With r²SCAN, we obtain for the (110) surface plane of Li2AgVO4 (space group Pmn21, orthorhombic) a surface energy of 0.49 J m-2.
Calculations on the (22-1) surface plane of Li3MoN3 (space group Cc, monoclinic) with r²SCAN yield a surface energy of 0.98 J m-2.
Calculations on the (120) surface plane of Ca2RhO5 (space group Pna21, orthorhombic) with r²SCAN yield a surface energy of 0.86 J m-2.
Calculations on the (101) surface plane of LaTh3Cr8Si8 (space group P4/mmm, tetragonal) with PBEsol yield a surface energy of 1.87 J m-2.
Calculations on the (110) surface plane of Mn3B4 (space group Immm, orthorhombic) with r²SCAN yield a surface energy of 2.31 J m-2.
With r²SCAN, we obtain for the (2-1-16) surface plane of sodium hexafluoroantimonate (space group R-3, rhombohedral) a surface energy of 0.22 J m-2.
With r2SCAN+rVV10, we obtain for the (103) surface plane of Ti2MnNiGe2 (space group Pmn21, orthorhombic) a surface energy of 2.10 J m-2.
With r²SCAN, we obtain for the (11-20) surface of Ni3Pt4 (space group R3) a surface energy of 1.93 J m-2.
With r²SCAN, we obtain for the (11-20) surface plane of Cd3AsI3 (space group R3m, rhombohedral) a surface energy of 0.14 J m-2.
With r²SCAN, we obtain for the (113) surface of Rh7IrAl8 (space group P4/mmm) a surface energy of 2.18 J m-2.
With r²SCAN, we obtain for the (001) surface plane of barium trimolybdate (space group P21/c, monoclinic) (remark: perhaps lowered by a distortion) a surface energy of 0.32 J m-2.
With r2SCAN+rVV10, we obtain for the (11-20) surface plane of Cs3TlI4 (space group R-3m, rhombohedral) a surface energy of 0.20 J m-2.
Calculations on the (110) surface plane of Sc3RhO6 (space group Ia-3, cubic) with r2SCAN+rVV10 yield a surface energy of 1.80 J m-2.
With r²SCAN, we obtain for the (0001) surface plane of Sc6SbO12 (space group R-3, rhombohedral) a surface energy of 0.88 J m-2.
Calculations on the (100) surface plane of perovskite InCrO3 with r²SCAN yield a surface energy of 1.71 J m-2.
With r²SCAN, we obtain for the (01-11) surface plane of Nb2Fe (space group P-3m1, trigonal) a surface energy of 2.45 J m-2.
With r²SCAN, we obtain for the (010) surface plane of CoMn4FeN4 (space group Cmmm, orthorhombic) a surface energy of 1.04 J m-2.
Calculations on the (210) surface plane of LiScSn (space group F-43m, cubic) with r²SCAN (remark: perhaps lowered by a distortion) yield a surface energy of 0.69 J m-2.
With r2SCAN+rVV10, we obtain for the (100) surface plane of Rb4Pd2O(AsO4)2 (space group P42/m, tetragonal) a surface energy of 0.25 J m-2.
Calculations on the (010) surface plane of NaAlTe2 (space group I222, orthorhombic) with r²SCAN yield a surface energy of 0.18 J m-2.
With r2SCAN+rVV10, we obtain for the (105) surface plane of MoCr2Mn2 (space group I4/mmm, tetragonal) a surface energy of 2.49 J m-2.
Calculations on the (310) surface plane of NbTcO4 (space group I41md, tetragonal) with r²SCAN (remark: may be polar) yield a surface energy of 1.44 J m-2.
With r²SCAN, we obtain for the (331) surface plane of Ga8GeAs6Te (space group F-43m, cubic) (remark: may be polar) a surface energy of 0.76 J m-2.
With r²SCAN, we obtain for the (110) surface plane of MgTi5Cr6Ge6 (space group Amm2, orthorhombic) a surface energy of 1.75 J m-2.